| crystal | case | theory | length of the new S-Si bond in the product [Å] |
|---|---|---|---|
| Si(100)-(2×1), with one Cl on each dimer atom | reaction Cl* + BuSH → SBu* + HCl (BuSH = butanethiol), 1.18 nm² cell | r2SCAN+rVV10 | 2.11 |